Simulation summary

Crystal & Symmetry & Method & Lowest optical phonon at the zone centre (negative if imaginary) [cm⁻¹] \\
\hline
Mg4SeTe3 & R3m & HSE06 & 32.65 \\